Simulation summary

Compound, Symmetry, Case, Theory, Result
Mn₂HF₃, P2₁/c, -, r²SCAN+U, formation energy -2.17 eV per atom
CdInTeI, R3m, temperature: 300, Boltzmann equation in r²SCAN+rVV10, "mean width of the phonons, as a share of their frequency, at 300 K by the Boltzmann equation in r2SCAN 8.00 %"